{"compound": "aqueous [SnF5(OH)]²⁻ ion", "system": "octahedral, singlet", "method": "B3LYP-D4/C-PCM with 12 explicit outer waters", "average Sn–F bond length [Å]": 2.023, "mean Sn–O(hydroxo) distance [Å]": 2.002, "hydrogen-bond number N_HB (donor: solute, acceptor: outer waters)": 1, "total number of HBs accepted from the outer solvating waters": 7}